At the DD-PBE0 on HSE06 geometries level, the C interstitial in quartz (silica) (P3_221) (charge -1, spin 1/2, about C1 symmetry, nucleus: Si with 3 O at 1.62 to 1.63 Å and 1 C at 1.81 Å, 1.81 Å from the atom with the most spin, mean of 2 alike) (remark: the isotropic part lacks core polarization) shows a ²⁹Si Fermi contact term of 49.6 MHz and an axial component b of the ²⁹Si hyperfine tensor (A∥ = a + 2b) of -3.05 MHz.